Computed values

When Sc3PdCu2Zn3 [P-62m, no. 189] is calculated with DFT (r2SCAN), the N(E) within ~0.4 eV of EF is 0.688 states/eV per atom.
When CaMg2V2O8 [R3m, no. 160] is calculated with hybrid DFT (HSE06), the median of the optical transition energies is 9.081 eV.
We ran MS0 on SrH4N2 [Fddd, no. 70] and found that its theoretical maximum gap around the Fermi energy is 3.029 eV and its theoretical E_LUMO − E_HOMO is 3.029 eV.
We ran DFT (r2SCAN) on Sc3ZnAl2 (101) [P4/mmm, no. 123] (12.5 Å film) and found that its average distance from each atom to its closest neighbor is 2.869 angstrom, its slab thickness between the outermost nuclei is 11.29 angstrom and its minimum distance between any two atoms is 2.822 angstrom.
When Ba2Ag3GaAl4 [C222, no. 21] is calculated with hybrid DFT (HSE06), the N(E) within ~0.4 eV of EF is 0.480 states/eV per atom.
When the Zn_Al defect in Sc6Al2CO [Fm-3m, no. 225] (1 in 8) is calculated with r2SCAN+D3(BJ)+SOC, the substitutional energy is 0.38 eV.
We ran hybrid DFT (HSE06) on Ba2LuWO6 (110) [Fm-3m, no. 225] (5.9 Å film) and found that its vacuum work function is 3.49 eV.
We ran DFT-PBEsol on the (001) surface of CaPt4Ge2 [P42/mnm] (9.8 Å film) and found that its vacuum work function is 4.53 eV.